Calculated properties

crystal, symmetry, functional, theoretical Eg^dir [eV]
Sc5InN6, #123, GW (G0W0@PBE), 1.082